crystal & symmetry & system & expt. & method & result \\
\hline
GeSi2O6 & C2 & +2.4% strain applied along the [001] axis & - & DFT-PBE & theoretical band gap 4.8 eV \\
SnGeSe2 & - & two-dimensional (2D) nanosheet, +2% uniaxial strain along the shortest lattice vector & - & DFT-PBE & lattice constant a 4.190 Å; lattice constant b 4.352 Å; mean distance to the nearest neighbour 2.627 Å; height between the outermost atoms 2.690 Å; shortest distance from Ge to its first shell of neighbours 2.543 Å; longest distance from Ge to its first shell of neighbours 2.711 Å \\
MoCoSi & F-43m & - & - & DFT-PBE & lowest optical phonon at the zone centre (negative if imaginary) 260.9 cm⁻¹ \\
Pb3CdTe4 & Imma & (100) biaxial strain, ε = -2.4% & - & B3LYP & theoretical band gap 0.8 eV \\
PdSi & P213 & - & PdSi (MnP type, Pnma): density = 7.693 g/cm³ (X-ray density) & DFT-PBEsol & density 7.928 g/cm³; mean distance to the nearest neighbour 2.561 Å; lattice constant a 4.830 Å; mean distance from the Pd site to its 13 nearest neighbours 2.773 Å \\
TiNbCo6 & P4/mmm & - & - & DFT-PBE & density of states within about 0.2 eV of the Fermi level 1.120 states/eV per atom; spin polarisation near the Fermi level -59.21 %; largest spin moment on one atom 1.054 μB \\
nickel trialuminide & R-3m & - & - & DFT-PBEsol & resistivity times mean free path, ρλ (in the basal plane) 11.15 10⁻¹⁶ Ω m²; resistivity times mean free path, ρλ (along c) 11.66 10⁻¹⁶ Ω m² \\
Ag2NiSn & Pm & (001) biaxial strain, ε = +3.6% & - & WC & theoretical band gap 0.0 eV \\